Simulation summary

Compound & Symmetry & System & Method & Remark & Result \\
\hline
tetragonal VTi$_{2}$Si$_{2}$ & P4/mbm & - & r²SCAN & - & mass per unit volume 4.668 g/cm^3; average nearest-neighbor distance 2.453 Å; cell length a 6.447 Å; lattice constant c 3.472 Å; average distance from the V site to its 4 nearest neighbors 2.531 Å \\
tetragonal B$_{2}$AsN & P$\bar{4}$m2 & +1.5% biaxial (001) strain at constant perpendicular cell length & GFN1-xTB (tight binding) & without LO-TO splitting & highest phonon wavenumber at q = 0 (without LO–TO splitting) 834 1/cm \\
monoclinic Sc$_{4}$La$_{4}$SeS & C2/m & - & r²SCAN & - & ΔE$_{f}$ -0.62 eV per atom \\
Nb2O2IBr3 & P1 & +3% uniaxial strain along [010] & HISS & - & computed minimum direct band gap 2.277 eV \\
tetragonal CoZn$_{3}$N & P4/mmm & - & PBEsol+DMFT & - & maximum PM-phase persistent d-shell moment 0.410 μ_B; maximum equal-time d-shell moment 1.451 μ_B; ratio of the quasiparticle effective mass to the band mass 1.599 \\
orthorhombic SnCu$_{2}$Te$_{3}$ & Imm2 & -1.6% (001) biaxial strain & HSE06 & - & strain-induced change in total energy 3.006 meV per atom; average in-plane stress (tensile positive) -1.058 GPa \\
monoclinic RhNaCs$_{2}$I$_{4}$Br$_{2}$ & C2/m & keeping the Rb$_{2}$NaRhI$_{4}$Br$_{2}$ lattice & r2SCAN+D3(BJ) & without LO-TO splitting & highest phonon wavenumber at q = 0 (without LO–TO splitting) 245 1/cm \\
β-Y2Si2O7 & C2/m & -2% biaxial strain in the (001) plane & r²SCAN & - & ε$_{s}$ 8.5 \\